Calculated properties

compound & symmetry & method & ρλ figure of merit along the worst transport axis [×10⁻¹⁶ Ω m²] \\
\hline
tetragonal Ca₂Ir₃PtGe₄ & P4̄m2 & r²SCAN & 33.9 \\
La2Rh3CuAl4 & P-4m2 & r²SCAN & 28.0 \\
orthorhombic Ba₂AuZrTe₅ & Cmc2₁ & r2SCAN+rVV10 & 174 \\
tetragonal Ba₅Zn₄Al & P4/mmm & r²SCAN & 26.1 \\
La8As3TeSe4 & R-3m & r2SCAN+rVV10 & 25.8 \\
tetragonal ZrTi₂AuO & P4/mmm & r²SCAN & 34.4 \\
Ca3Cu2Ag4 & C2/m & r²SCAN & 25.0 \\
orthorhombic CaYCu₃ & Cmcm & r²SCAN & 16.9 \\